* oxidation of the Ge–Si linkage in the SiGe model compound Ge(OH)$_{2}$F–SiH$_{3}$ with AcOOH in H2O, stepwise oxidative pathway, 1 M etchant, 3 added explicit waters: ωB97M-V/SMD//B3LYP-D4 (remark: this method missed its lab check; in ωB97M-V/SMD it lies below a neighboring minimum, so is no barrier from that side) activation free energy ΔG‡ from the isolated reactants to TS1 at 25 °C (H transfer with formation of the Ge-O bond) 36.4 kJ mol⁻¹
* amorphous multicomponent oxide with In, Ga and Zn cations in a mole ratio of 10:1:1, In atom (bonded to 6 O; 3.07 Å from the defect) at interstitial H (charge -1; as a hydroxyl; nearest metals Ga at 2.4 Å, In at 2.8 Å, In at 3.0 Å, In at 3.1 Å and In at 3.1 Å): HSE06 on r2SCAN geometries (remark: such values missed their lab check, which had only other elements; a learned potential made the glass; metals trap two of the electrons, and in HSE06 such forms are almost never as stable as charge +1; includes a lasting rearrangement of the glass) ¹¹⁵In quadrupolar coupling constant C_Q 133 MHz
* Σ13 (001) twist grain boundary in fcc Ir: r2SCAN meta-GGA radius of the largest empty sphere, measured to the nearest atom center 2.10 angstrom
* reaction InH$_{2}$I(g) → InHI(g) + H(g): PBE0-D3(BJ)//ωB97X-D3(BJ) (remark: not checked against measurements) 0 K bond dissociation energy 2.74 eV
* fourth transition state in the aqueous cleavage of the Si-N bond of Si(NH2)3-N(SiH3)2 (a cluster model of silicon nitride) by NH2OH (by its O), 3 further explicit waters, etchant at 1 mol/L, associative path; at this point: Si-N breaks: B3LYP-D4/C-PCM Si–N(leaving group) distance 2.804 angstrom, imaginary frequency (absolute value) 92 cm^-1
* amorphous In-Ga-Zn oxide (In:Ga:Zn = 1:3:2), O atom (bonded to 1 In and 2 Ga at 1.84 to 2.11 Å), defect-free, quenched sample 5: HSE06 on r2SCAN geometries (remark: such values missed their lab check; a learned potential made the glass) ¹⁷O quadrupole coupling constant (C_Q) 5.57 MHz
* RuAl (ruthenium aluminide) (#221), Li substitutional on Al (Li$_\text{Al}$), chemical potentials bounded by the elemental phases or spontaneous vacancy formation, competing compounds not considered: PBEsol on r2SCAN geometries (remark: not checked against measurements) solution energy of Li under Ru-rich conditions, relative to bulk Li 1.31 eV, solution energy of Li under Al-rich conditions, relative to bulk Li 2.56 eV
* amorphous Si3N4 with 4.3 NH2 and 4.3 NH per nm², MoO2Cl2 adsorbed on a full inhibitor layer of butanoic acid (bound by nPrCOOH + NH2* → C4H7O2* + NH3; 4.3 per nm²), less one molecule per cell,, 1.16 nm² cell: transition-state theory on HSE06-D3(BJ)//r2SCAN+rVV10 (remark: not checked against measurements; one patch of a glass that a learned potential made; the slab has a lower form; with estimated vibrations) Arrhenius E$_{des}$ for intact molecular desorption at 400 °C 0.90 eV, lg(k$_{des}$/s⁻¹), molecular desorption, T = 250 °C 9.2, lg(k$_{des}$/s⁻¹), molecular desorption, T = 400 °C 11.1, lg(k$_{des}$/s⁻¹), molecular desorption, T = 550 °C 12.3
* elementary step cyclo[C(CH$_{2}$CH$_{3}$)CH$_{2}$CH$_{2}$CH$_{2}$CH]* → cyclo[C(CH$_{2}$CH$_{3}$)CH$_{2}$CH$_{2}$CHCH]* + H* on the Co(0001) surface: r2SCAN+rVV10//rev-vdW-DF2 (remark: the same calculation in rev-vdW-DF2 missed its lab check) energy barrier for the surface reaction from the adsorbed initial state 0.50 eV, transition-state energy referenced to the vapour-phase reactant -0.81 eV
* Ag (Fm-3m), Ga on Ag's site: LAK + defect scattering theory dρ_0/dc (c → 0) 3.28 μΩ cm per at.%
* amorphous SiO2 with 4.1 OH per nm², reaction O-[C3H9Si]* + RuCpEt(CO)2 → O-Ru(C5H5)(CO)2* + [C3H9Si]Et (RuCpEt(CO)2 = dicarbonyl(cyclopentadienyl)(ethyl)ruthenium) at a full inhibitor layer of (dimethylamino)trimethylsilane (bound by SiMe3(NMe2) + H* → SiC3H9* + C2H7N; 2.8 per nm²), 1.45 nm² cell: r2SCAN+rVV10 (remark: not checked against measurements; from a constrained structure, not a true saddle; one patch of a glass that a learned potential made; the slab has a lower form) apparent barrier (transition state vs. separated reactants) 3.30 eV, transition-state energy relative to the adsorbed state 3.90 eV
* a C vacancy with 3 N in place of 3 Si beside it near the interface of SiO2 on the polar faces of 4H-SiC, 3.8 Å into the 4H-SiC from interface 1, the Si face, (0001), of 4H-SiC against SiO2: HSE06 hybrid DFT (remark: one site in one model; a broken-symmetry spin state) total spin moment in charge state +2 1 μ_B, largest local magnetic moment by Hirshfeld analysis, on C, charge state +2 0.47 μ_B
* amorphous multicomponent oxide with In, Ga and Zn cations in a mole ratio of 2:2:1, O atom (bonded to 2 In and 1 Ga at 1.87 to 2.16 Å), melt-quench model no. 5, without defects: LAK on r2SCAN geometries (remark: such values missed their lab check; a learned potential made the glass) ¹⁷O quadrupole coupling constant (C_Q) 4.27 MHz
* Al (Fm-3m), free-standing 0.23 nm thick (111) film, 1 atomic layer: r2SCAN meta-GGA (remark: not checked against measurements) energy per atom relative to the bulk crystal at 0 K 0.856 eV/atom, excess energy per unit nominal surface area at 0 K 1.00 J/m2
* Al3Sc (Pm-3m), free-standing 1.16 nm diameter [110] nanowire, 36 atoms per repeat, as Al27Sc9, 300 K, current along the wire, by projection on atomic spheres: r2SCAN meta-GGA relative contribution of under-coordinated atoms to the ballistic conductance 74.0 %
* bare Ru(0001) versus methylated amorphous SiO$_{2}$ (SiOCH model) with 2.8 Si-CH$_{3}$ per nm² and 1.4 OH per nm², initial uptake of tricarbonyl(2,3-dimethylbutadiene)ruthenium after the inhibitor trimethoxy(propyl)silane (100 Pa; a full layer wherever it stays), P$_{prec}$ = 10 Pa: transition-state theory on rev-vdW-DF2//r2SCAN+rVV10 (no better than guessing on published processes) (remark: this method missed its lab check on sticking probabilities; first steps on ideal surfaces, not a film's selectivity; one patch of a glass that a learned potential made; the limits are for a further step that takes 1 s or no time; the slab may have a lower form; this approach missed its lab check on selectivity; uptake on Ru(0001) may be too high; uptake on SiOCH may be too low) lower bound on the orders of magnitude by which uptake is faster on Ru(0001) than on SiOCH at 250 °C -5.4, lower bound on the orders of magnitude by which uptake is faster on Ru(0001) than on SiOCH at 350 °C -4.5, upper limit of the common logarithm of the uptake rate on Ru(0001) divided by that on SiOCH, 250 °C -2.9, upper limit of the common logarithm of the uptake rate on Ru(0001) divided by that on SiOCH, 350 °C -2.1
* anatase TiO$_{2}$ with 3 Ti replaced by Sc plus 1 Sc interstitial per 16 f.u., energetically preferred among sampled configurations, mechanically free, P1 structure, axes a ≤ b of the anatase parent cell: DFT-LDA (remark: not checked against measurements) a-axis lattice constant 3.801 angstrom, length of lattice vector b 3.869 angstrom, unit-cell edge length c 9.475 angstrom, V/f.u. 34.83 Å3, maximum lattice angle deviation from 90° 0.1 deg
* amorphous multicomponent oxide with In, Ga and Zn cations in a mole ratio of 1:3:6, O atom (bonded to 1 In and 3 Zn; 3.37 Å from the defect) at an O vacancy (charge 0; the missing O was bonded to 1 Ga and 3 Zn; nearest metals Ga at 1.6 Å, Zn at 1.6 Å, Zn at 1.9 Å, Zn at 2.5 Å and Zn at 3.3 Å): HSE06 on r2SCAN geometries (remark: such values missed their lab check; a learned potential made the glass) ¹⁷O quadrupole coupling constant (C_Q) -2.92 MHz
* gas-phase reaction HfCl3(OSiH3) → HfCl3 + OSiH3: a collision-limit estimate on ωB97M-V//PBE0-D3(BJ) (remark: not checked against measurements) upper limit of log10 k∞ (k∞ in s⁻¹) at 200 °C -45.1, upper limit of log10 k∞ (k∞ in s⁻¹) at 300 °C -34.0, upper limit of log10 k∞ (k∞ in s⁻¹) at 400 °C -26.2
* first transition state in the aqueous cleavage of the Si-H bond of Si(SiH3)(OH)2-H (a cluster model of silicon) by HF2⁻, 3 further explicit waters, etchant at 1 mol/L, associative path; at this point: Si-F forms: ωB97M-V/SMD//B3LYP-D4 bond order (Wiberg) of the Si–H linkage to the departing fragment 0.87, partial charge on the central Si from IAO population analysis 1.22 e, IAO charge on the leaving H -0.20 e, Si-F Wiberg bond order (forming bond) 0.11
* amorphous InGaZnO4 of low density (5.53 g/cm³), H on metal at interstitial H (charge -1): HSE06 on r2SCAN geometries (remark: such values missed their lab check, which had only other elements; a learned potential made the glass; some sites include a lasting rearrangement of the glass; most sites probably have a lower form) size of the quadrupole coupling C_Q of ²H (mean over the 6 sites where it's bonded to 2 In) 0.043 MHz, size of the quadrupole coupling C_Q of ²H (mean over the 6 sites where it's bonded to 1 In and 1 Zn) 0.056 MHz, size of the quadrupole coupling C_Q of ²H (mean over the 5 sites where it's bonded to 2 Zn) 0.059 MHz
* Os (osmium) (#194), freestanding 4.97-nm-thick (0001)-oriented thin film, at 300 K, for charge transport in the [1-100] direction in a slab of 23 atomic planes: RPBE on rescaled r2SCAN geometries (remark: not checked against measurements) conductance per unit width in the ballistic limit (Fermi energy shifted by -0.2 eV) 74.7 G₀/nm, conductance per unit width in the ballistic limit (Fermi energy shifted by -0.1 eV) 74.0 G₀/nm, conductance per unit width in the ballistic limit (Fermi energy shifted by +0.1 eV) 76.2 G₀/nm, conductance per unit width in the ballistic limit (Fermi energy shifted by +0.2 eV) 76.1 G₀/nm
* the reaction Mo(CH2CHCH2)Cp(CO)2* → MoCp(CO)2* + CH2CHCH2* on Mo(110) precovered with 1.7 (Cp) per nm², 1.75 nm² cell: optB88-vdW//rev-vdW-DF2 (remark: the same calculation in rev-vdW-DF2 missed its lab check on clean surfaces' barriers; no saddle, as the path falls straight to the products) E$_{a}$,app along the proposed path (gas-phase reactant as reference) -4.81 eV
* SiH$_{2}$OC(CH$_{3}$)(CHC(CH$_{3}$)(O))(a) → SiHOC(CH$_{3}$)(CHC(CH$_{3}$)(O))(a) + H(a) on CoSi$_{2}$ (111) with Si termination: RPBE//rev-vdW-DF2 (remark: not checked against measurements) reaction energy with each species adsorbed separately -0.36 eV